Calculated properties

Formula & Symmetry & Case & Theory & Remark & Magnetic moment [μB/atom] \\
\hline
Li$_2$MnCoAs$_2$ & P$\bar{4}$m2 & +2.4% biaxial strain in the (001) plane & DFT (PBEsol) & doubtful & 0.23 \\
CuAlCr$_4$S$_8$ & F$\bar{4}$3m & -0.5% biaxial strain in the (111) plane & DFT (PBE) & - & 0.86 \\
CoNiSn & P3m1 & - & DFT (PBEsol) & - & 0.18 \\
vanadium(IV) telluride & - & freestanding sheet & r2SCAN meta-GGA & - & 0.34 \\
Sr2NbRuO6 & C2/m & - & DFT (PBE) & - & 0.10 \\
MnFeCu$_3$Ni$_3$ & P$\bar{4}$m2 & - & DFT (PBEsol) & - & 1.06 \\
NiBi$_2$O$_4$ & P4$_2$/mbc & - & r2SCAN meta-GGA & - & 0.00 \\
V$_2$Se$_3$Te & - & freestanding sheet, +1.2% biaxial strain in its plane & DFT (PBEsol) & - & 0.33 \\
manganese aluminum & Pm$\bar{3}$m & - & DFT (PBEsol) & - & 0.92 \\
Pd$_6$MnO$_8$ & Fm$\bar{3}$m & - & DFT-LDA & - & 0.19 \\
Fe$_2$CoPd$_3$Ni$_2$ & Pmmm & - & DFT-LDA & - & 1.22 \\
LaCrO3 & R-3c & +1.5% uniaxial strain along [0001] & DFT (PBE) & - & 0.00 \\